1. CaLaPt₄ intermetallic [#216], Au_Pt center, 1 out of 16: HSE density of states within about 0.4 eV of the Fermi energy 0.460 states/eV per atom
2. Hf2ZnC [P63/mmc], Si substituting for C, 1 in 8: HSE density of states within about 0.4 eV of the Fermi energy 0.430 states/eV per atom
3. iron aluminum silicide (Fe₂Al₃Si) [#227], As_Al center, 1 out of 12: LDA density of states within about 0.4 eV of the Fermi energy 0.570 states/eV per atom
4. magnesium lead germanide (Mg₇PbGe₄) [#12], near configuration: LAK density of states within about 0.4 eV of the Fermi energy 0.269 states/eV per atom
5. Mg3RuRh2Sn3 [P-62m], neutral Mg interstitial, 27-atom cell: BEEF-vdW density of states within about 0.4 eV of the Fermi energy 0.448 states/eV per atom
6. zirconium aluminum germanide (Zr₄AlGe₇) [#5], neutral Al_Ge center (site 2 of 5), 48-atom host supercell: r²SCAN density of states within about 0.4 eV of the Fermi energy 0.221 states/eV per atom
7. Al [I4/mmm], V substituting for Al, 1 in 36: r²SCAN density of states within about 0.4 eV of the Fermi energy 0.398 states/eV per atom
8. Y₃Rh₂AgIn₃ intermetallic [#157], neutral Y_Rh center, 27-atom host supercell: HSE density of states within about 0.4 eV of the Fermi energy 0.482 states/eV per atom
9. hafnium nickel phosphide (HfNi₁₁P) [#12]: HISS density of states within about 0.4 eV of the Fermi energy 0.561 states/eV per atom
10. InSb [Cmcm], Ga substituting for In (site 1 of 2), 8.33% Ga: r²SCAN (remark: doubtful: the k-mesh, or the interpolation on it, may be too coarse) density of states within about 0.4 eV of the Fermi energy 0.371 states/eV per atom
11. IrPt3 [Pm-3m], Rh substituting for Ir, 1 in 8: WC density of states within about 0.4 eV of the Fermi energy 1.447 states/eV per atom
12. Zr₅N₅O₂ [#12]: MGGAC density of states within about 0.4 eV of the Fermi energy 0.113 states/eV per atom
13. Ca₆Mg₅Al intermetallic [#12]: r²SCAN density of states within about 0.4 eV of the Fermi energy 0.682 states/eV per atom
14. ordered Sn₀.₆Si₀.₄ [#8], neutral V_Sn center (site 5 of 6), 30-atom host supercell: HSE density of states within about 0.4 eV of the Fermi energy 0.206 states/eV per atom
15. MnPd₂Au intermetallic [#123], neutral Hᵢ center, 32-atom host supercell: r²SCAN density of states within about 0.4 eV of the Fermi energy 0.341 states/eV per atom, spin polarisation near the Fermi level -0.32 %, total spin moment per cell 36.26 Bohr magnetons, maximum local spin moment 4.315 Bohr magnetons
16. Al₂CuNiPt₂Ti₂ [#115], Ga_Ni center, 1 out of 4: r2SCAN+rVV10 density of states within about 0.4 eV of the Fermi energy 0.514 states/eV per atom